First-principles data

At the LDA level, a 2D slab of PTO (PbTiO₃) (remark: doubtful) shows an ionization energy of 5.20 eV.

According to optB86b-vdW, a sheet of ScSbSe3 (remark: doubtful) has an ionization energy of 6.42 eV.